First-principles data

Pd₂Ag₂Sn₃ [Amm2, #38] by PET-OMat-S (machine-learned potential) (remark: without LO-TO splitting) → ω_max(Γ) 171 cm^-1